DFT results

Q: What does r2SCAN meta-GGA give for RhCuAl2 (P4/mmm)?
A: The density of states within about 0.2 eV of the Fermi level is 0.341 states/eV per atom, the mean Fermi velocity is 7.391 10⁵ m/s, the shear modulus (Hill average) is 67.38 GPa, the Young's modulus (Hill average) is 179.1 GPa, the Drude plasma energy (mean over directions) is 6.537 eV and the Drude plasma energy (in the basal plane) is 7.059 eV.

Task: estimate the rVV10 result for PbIn2S2Te2 (R3m).
Answer: density of states within about 0.2 eV of the Fermi level 0.345 states/eV per atom

Task: estimate the DFT (PBEsol) result for Zr3NbAg2 (P4/mmm).
Answer: density of states within about 0.2 eV of the Fermi level 1.099 states/eV per atom, Drude plasma energy (mean over directions) 4.082 eV, Drude plasma energy (in the basal plane) 4.416 eV, Drude plasma energy (along c) 3.314 eV, resistivity times mean free path, ρλ (mean over directions) 10.80 10⁻¹⁶ Ω m² and resistivity times mean free path, ρλ (in the basal plane) 9.203 10⁻¹⁶ Ω m²

Task: estimate the LAK result for Sr2IrGe (R3m).
Answer: density of states within about 0.2 eV of the Fermi level 0.778 states/eV per atom and mean Fermi velocity 4.186 10⁵ m/s

Task: estimate the DFT-LDA result for NbRh2Hg (I4/mmm).
Answer: density of states within about 0.2 eV of the Fermi level 0.422 states/eV per atom and mean Fermi velocity 5.728 10⁵ m/s

Q: What does DFT-LDA give for Ti3WPd2 (Cmmm) (at 4.5 GPa)?
A: The density of states within about 0.2 eV of the Fermi level is 0.898 states/eV per atom.

Q: What does r²SCAN+D3(BJ)-ATM give for L12 Pd3Cu?
A: The density of states within about 0.2 eV of the Fermi level is 0.936 states/eV per atom, the Drude plasma energy (mean over directions) is 6.938 eV and the resistivity times mean free path, ρλ (mean over directions) is 6.117 10⁻¹⁶ Ω m².

Task: estimate the vdW-DF-cx result for Pt3TeS2Se3 (Cm) (-2% uniaxial strain along [010]).
Answer: density of states within about 0.2 eV of the Fermi level 0.118 states/eV per atom

Q: What does r2SCAN meta-GGA give for Sc3C2 (R-3m)?
A: The density of states within about 0.2 eV of the Fermi level is 0.252 states/eV per atom.

Q: What does DFT-LDA give for WTaRu6 (P-6m2)?
A: The density of states within about 0.2 eV of the Fermi level is 1.301 states/eV per atom.

Task: estimate the r²SCAN+rVV10 result for ordered Hf3Te0.5Se1.5 (Amm2).
Answer: density of states within about 0.2 eV of the Fermi level 0.281 states/eV per atom

Q: What does DFT (PBEsol) give for Ag5Si (P-62m)?
A: The density of states within about 0.2 eV of the Fermi level is 0.337 states/eV per atom.